Simulation summary

Task: estimate the r2SCAN+rVV10 result for wurtzite AlN with Zn on 8.33% of the cation sites and Ti on 8.33% of the cation sites ((0001) film at +3% biaxial strain, one quasi-random Al40Zn4Ti4N48 cell).
Answer: V/N_cation 22.03 Å^3, c/a axial ratio 1.508, ū (cell-averaged internal parameter) 0.3941 and average in-plane normal stress, (σ1 + σ2)/2, tension positive 11.5 GPa

Task: estimate the HSE06-D3//r2SCAN+rVV10 result for Hf(OMe)4 adsorbed on hydroxylated monoclinic ZrO2(-111), with 4.5 bridging OH per nm² (adsorbed as the whole molecule, 0.75 per square nanometre) (remark: not checked against measurements; counts from the monomer, though the vapour can be largely dimers; a bond of the surface opens).
Answer: adsorption energy, defined as E(adsorbate/surface) − E(surface) − E(free adsorbate) -4.27 eV

Q: What does r2SCAN give for an H atom (neighbours Zn at 1.70 Å (which has 4 O), Zn at 2.04 Å (4 O); nearest O at 2.28 and 2.31 Å) with the most spin in its sphere at interstitial H (charge 0; as H on metal; nearest metals Zn at 1.7 Å, Zn at 2.0 Å, In at 2.9 Å, In at 3.0 Å and In at 3.2 Å) in amorphous 3:1:1 indium-gallium-zinc oxide (remark: a learned potential made the glass; the structure isn't a minimum in HSE06; this form is never the stable one in HSE06)?
A: The Fermi contact term of the ¹H hyperfine interaction is 931 MHz, the smallest-magnitude principal value of the ¹H hyperfine tensor is 926 MHz, the principal value of A(¹H) with the second-largest magnitude is 931 MHz and the ¹H A-tensor principal value (largest by absolute value) is 935 MHz.

Task: estimate the r2SCAN result for an In atom (neighbours O at 2.06, 2.10, 2.13, 2.14 and 2.40 Å; nearest metal Ga at 3.22 Å) in low-density amorphous InGaZnO4 (5.53 g/cm³) (defect-free quenched configuration #6) (remark: not checked against measurements; a learned potential made the glass).
Answer: ΔEB(In 1s, initial state) with respect to the pristine-film In average 0.08 eV

Task: estimate the r2SCAN ΔSCF on r2SCAN+rVV10 geometries result for a C atom (in C6H19GaN3; bonded to 3 H and N; C-N 1.44 Å; one of 4 alike) of reacted Ga(NMe2)3 (turned into C6H19GaN3 (with H from the slab, on O)) on hydroxylated α-cristobalite SiO2(101) (single silanols, 4.9 OH/nm²) (adsorbate coverage of 0.61 per nm²) (remark: its lab check passed, but had no case like this; other products may be lower).
Answer: C 1s binding energy (referenced to the vacuum level of the adsorbate-free surface, calibrated to one measured line) 291.35 eV

Task: estimate the PBEsol result for Ru in an interstitial site at an edge ⟨a⟩ dislocation on the prismatic plane of ruthenium [No. 194] (b = 1/3⟨11-20⟩, line direction [0001], slip plane (1-100), one defect per 8.5 Å of dislocation line) (remark: the same calculation in r2SCAN missed its lab check in other metals; may not be converged with the cell's size).
Answer: dislocation binding energy Eb (Eb > 0 means attraction) 8.57 eV

Task: estimate the HSE06//r2SCAN+rVV10 result for the removal of one surface atom as GaF3(g) on rearranged form of fluorinated β-Ga2O3(010), with terminal F and bridging F, after replacing 2.2 O per nm² by 2 F each (1.37 nm² supercell) (remark: not checked against measurements; a rebuilt layer, which a real surface needn't reach; an upper bound).
Answer: E_removal (easiest site found, any ligands from the surface) 2.81 eV

Q: What does r2SCAN+rVV10 give for the reaction O-H* + SiMe3(NMe2) → O-SiMe3* + HNMe2 (SiMe3(NMe2) = (dimethylamino)trimethylsilane) on hydroxylated hexagonal La2O3(0001), with 10.0 OH per nm² (1.20 nm² cell) (remark: the slab has a lower form; the surface has many forms, and lower ones may exist)?
A: The Si–O bond length of the newly formed bond in the product is 1.62 Å.

Task: estimate the LAK on r2SCAN geometries result for an O atom (neighbours Ga at 1.87 Å (which has 3 O), Zn at 1.91 Å (4 O), Zn at 1.98 Å (4 O), In at 2.44 Å (6 O); 3.86 Å from the defect) at an O vacancy (charge +1; the missing O was bonded to 1 In and 2 Ga; nearest metals In at 2.1 Å, Ga at 2.2 Å, Ga at 2.4 Å, Ga at 3.2 Å and In at 3.8 Å) in amorphous In-Ga-Zn oxide (In:Ga:Zn = 3:2:1) (remark: a learned potential made the glass; this form is never the stable one in HSE06).
Answer: spin-up minus spin-down s-electron count in the atomic PAW sphere 0.004 electrons and spin-up minus spin-down p occupancy of the atom's PAW sphere 0.047 electrons

Task: estimate the optB86b-vdW result for 2L SnS2 (antiparallel, AbC CbA) (biaxially strained by -4%, stacking written from the bottom layer up, anion sites capitalized) (remark: not checked against measurements; sensitive to the choice of valence shells).
Answer: relative stacking energy (AbC AcB set to zero) 67.60 meV per unit cell and vdW gap d_vdW (atomic plane to atomic plane) 3.649 Å

Q: What does PBEsol ΔSCF on r2SCAN+rVV10 geometries give for a surface Cu atom (bonded to 9 Cu, and to I of the adsorbate; 0.2 Å below the adsorbate-free surface's top heavy atom) beside intact adsorbed IF5 on bare Cu(111) surface (adsorbate coverage of 1.14 per nm²) (remark: its lab check passed, but had no case like this; partly dissociated, with a bond stretched by over 18%)?
A: The Cu 2p3/2 core-level binding energy relative to EF (calibrated against one experimental peak) is 933.07 eV and the ΔEB(Cu 2p3/2) relative to the substrate line is 0.26 eV.

Task: estimate the HSE06 result for SrPd4B [No. 62] (r2SCAN cell and atomic positions, with c > a > b).
Answer: Sharvin conductance per unit area through the (001) plane 0.218 ×10¹⁵ S/m², Sharvin conductance per unit area through the (100) plane 0.412 ×10¹⁵ S/m², Sharvin conductance per unit area through the (010) plane 0.287 ×10¹⁵ S/m², Sharvin conductance per unit area through the (110) plane 0.342 ×10¹⁵ S/m², Sharvin conductance per unit area through the (101) plane 0.376 ×10¹⁵ S/m² and Sharvin conductance per unit area through the (011) plane 0.279 ×10¹⁵ S/m²